Computed values

crystal	space group	system	theory	remark	result
arsenopyrite-type RhP2	P21/c	-	HSE06	-	onset of strong absorption (10 per μm) 1.821 eV; reflectance at 589 nm 41.53 %; refractive index at 589 nm 4.510; extinction coefficient at 589 nm 0.703; refractive index at 193 nm 1.984; extinction coefficient at 193 nm 2.429
orthorhombic GaLuO3	-	(100) facet, slab thickness = 8.3 Å	GGA-PBEsol	-	ionization energy 6.21 eV
AuAgAsPO4	Pm	-	r²SCAN+D3(BJ)	doubtful: the cell and its end members may not have kept one structure	energy of mixing from AgAuP2O4 and AgAuAs2O4 in the Pm structure 15.30 meV/atom
rubidium tin trichloride (RbSnCl3)	Amm2	(010) facet, slab thickness = 7.6 Å	HISS	doubtful: the cells may differ in a second way, such as a distortion that only some of them made, so their differences needn't come from the stated change	calculated band gap 3.96 eV